trigonal Au$_{3}$Ga$_{2}$ in #164; HSE06 (remark: doubtful: it includes the strain energy of another functional's geometry); enthalpy of formation -0.15 eV atom⁻¹